First-principles data

compound, space group, system, functional, remark, result
monoclinic HfO2, P21/c, "C on O's site next to interstitial H, charge +1, on the O site with 3 Hf at 2.04 to 2.14 Å, atom: C with 1 H at 1.09 Å, 1 O at 1.53 Å and 3 Hf at 2.18 to 2.84 Å, part of the defect", HSE06 ΔSCF on r²SCAN geometries, such values missed their lab check, C 1s core-level binding energy shift relative to interstitial C in charge state +4 -8.63 eV
a single Rh adatom on bare InP(110), -, -, transition-state theory on r²SCAN+rVV10, "this method missed its lab check on barriers; it lies within the top layers, so is no ordinary adatom", "surface-diffusion hop rate per path, second-lowest-barrier direction, 25 °C 7.4e-14 s⁻¹; surface-diffusion hop rate per path, second-lowest-barrier direction, 100 °C 9.6e-09 s⁻¹; surface-diffusion hop rate per path, second-lowest-barrier direction, 250 °C 0.0065 s⁻¹; surface-diffusion hop rate per path, second-lowest-barrier direction, 400 °C 11 s⁻¹"
a-InGaO (In:Ga = 2:1), -, "O atom (bonded to 3 In and 1 Ga; 3.88 Å from the defect) at interstitial H (charge +1; as a hydroxyl; nearest metals In at 2.4 Å, In at 2.6 Å, In at 2.7 Å, In at 2.7 Å and Ga at 2.9 Å)", r2SCAN meta-GGA, "not checked against measurements; a learned potential made the glass; without the cell's charged background, about 0.2 eV higher per unit of positive charge; with the core hole its sign may differ", initial-state O 1s binding energy relative to the average for oxygen in the defect-free film 0.90 eV; initial-state O 1s core-level binding energy shift relative to the same atom in the defect-free structure 0.22 eV
decomposition of the SiCl adsorbate to Cl and Si adatoms on molybdenum (321), -, -, optB88-vdW//rev-vdW-DF2, the same calculation in rev-vdW-DF2 missed its lab check; the saddle is mainly another motion than the bond's breaking, forward activation barrier from the adsorbed reactant 0.02 eV